First-principles data

orthorhombic BaAu2SnTe4 in #20
functional: r²SCAN
net moment: 0.0 μB/atom

tetragonal GaSnSbO6 in #102
functional: r²SCAN
bulk modulus: 213 GPa

monoclinic Ba2La2Nd2Mg3HfTa2O18 in #14
functional: r²SCAN
energy of formation: -3.4 eV/atom

(2 0 1) orthorhombic HoScGa surface in #62
functional: r²SCAN
surface energy: 1.3 J/m2

monoclinic TiVO3 in #12
functional: r2SCAN+U
bulk modulus: 151 GPa

tetragonal Cr5B3 in #140
functional: r²SCAN
density: 6.73 g/cm³
energy above competing phases: 39 meV/atom
cohesive energy: 4.78 eV/atom
states at Fermi level: 0.70 per eV per atom

monoclinic Mn3Al6C2 in #5
functional: r²SCAN
energy of formation: -0.1 eV/atom

stannite copper magnesium tin sulfide
functional: r²SCAN
net moment: 0.0 μB/atom

hexagonal HfSnC6 in #186
functional: r²SCAN
largest coupling of a longitudinal thickness vibration: 0.2 %
largest longitudinal piezoelectric strain coefficient: 1.9 pC/N
largest longitudinal piezoelectric stress coefficient: 0.15 C/m²
largest transverse coefficient e31,f of a clamped film: 0.24 C/m²
largest longitudinal piezoelectric voltage coefficient: 15.2 mV m/N
largest harvesting figure e31,f²/ε: 0.5 GPa

Ge3Te2Cl6 in P-3, wavelength: 555, thickness: 200
functional: r2SCAN+rVV10, from the optical spectrum
plasma energy of the free electrons: 2.08 eV

monoclinic Cu2ZnSiSe2S2 in #5
functional: AMSET without the carriers' screening of phonons (r2SCAN's bands fitted to HSE06's, with spin-orbit coupling)
Seebeck coefficient with 10¹⁹ electrons per cm³ at 900 K by AMSET: -252 μV/K
rate at which polar phonons scatter electrons in the pure crystal at 900 K: 86.1 per ps
share of polar phonons in the pure crystal's scattering of electrons at 900 K: 91 %

monoclinic NiPtP4 in #14
functional: r²SCAN
volume: 15 Å³/atom

(0 0 1) tetragonal CuNi6O12 surface in #141
functional: r²SCAN
surface energy: 0.9 J/m2

V4NiB4 in C2/m
functional: r²SCAN
shear modulus: 220 GPa
Young's modulus: 524 GPa

(1 0 3) orthorhombic Sc3GeSe2 surface in #71
functional: r²SCAN
work function: 3.4 eV

ThIrSb3 in Pbcm, gap: HSE06
functional: Meep, on r2SCAN
mask's difference in best focus between two pitches: 9.0 nm
contrast of the mask's dense lines: 92.8 %

monoclinic Te8S in #5
functional: r2SCAN+rVV10
volume: 33 Å³/atom

CeInNSe2 in R-3m
functional: r²SCAN
net moment: 0.0 μB/atom

orthorhombic ScTi4N5 in #71
functional: r²SCAN
energy of formation: -2.0 eV/atom

(0 4 1) orthorhombic Mn2Pd5Sn surface in #55
functional: r²SCAN
work function: 4.6 eV

B2 ScRh in #221
functional: r²SCAN
bulk modulus: 151 GPa

(10-10) hexagonal LiCu2Sn surface in #194
functional: r²SCAN
work function: 3.3 eV

ScV3O9 in C2/c, (10-1) surface
functional: r2SCAN+rVV10
ionization energy: 8.2 eV

hexagonal LiMgCuGa in #186
functional: r²SCAN
density: 4.28 g/cm³
energy above competing phases: 69 meV/atom
cohesive energy: 2.71 eV/atom
states at Fermi level: 0.33 per eV per atom